Simulation summary

Crystal  Symmetry  Functional  R2SCAN gap without the coupling [eV]
YZr3F15  C2/c  r2SCAN  6.57
BaGa2O3S  Imm2  r2SCAN  3.59
CsRb₂LaF₆  C2/m  r2SCAN  6.38
Cs2Ca2Si3O9  Pc  r2SCAN  5.00
MoSe₃SBr  P1̄  r2SCAN  1.39
SrTiTeO6  P312  r2SCAN  3.09
RbKTe  F4̄3m  r2SCAN  2.47
caesium metaborate (CsBO₂)  R3̄c  r2SCAN  4.39
C6H8IN3O2  P-1  r2SCAN  2.50
Ba₂ZnSb₂  Cmc2₁  r2SCAN  0.59
Rb₂AgAsS₄  Fddd  r2SCAN  1.88
Na₂Tl₃GaBr₆  C2/m  r2SCAN  2.29
Tl₂Pb₂Te₃  C2/m  r2SCAN  0.76
C13H17BO3  P-1  r2SCAN  2.96
HgCdSe₂  P4̄m2  r2SCAN  0.18
InPSe₃S  P1  r2SCAN  1.97
Sr₃Al₂P₄  Pnnm  r2SCAN  1.10
Ba₂ZnSnSe₅  Cmc2₁  r2SCAN  0.31
K₂MgPb  Cmcm  r2SCAN  0.09
C₂₇H₄₁NO₈S  P1  r2SCAN  3.73
KCd4AsP2  R-3m  r2SCAN  0.32
Ca2Mg(NO3)6·12H2O  R-3  r2SCAN  4.33
BaSr₃Sn₄O₁₂  Pm  r2SCAN  2.37
Cs₂KSn₂F₇  C2/m  r2SCAN  3.70
Cu₃VTe₃S  R3m  r2SCAN  0.60
barium dihydride (BaH₂)  Pnma  r2SCAN  3.30
Ga₂GeO₅  Pnnm  r2SCAN  3.29
AgCuSe  Pnma  r2SCAN  0.36
RbNaHfF6  P-31c  r2SCAN  7.96
ZrHI₃  Ima2  r2SCAN  2.21
strontium orthogermanate (Sr₂GeO₄)  P2₁/m  r2SCAN  4.39
YAgSnS3  C2/m  r2SCAN  1.14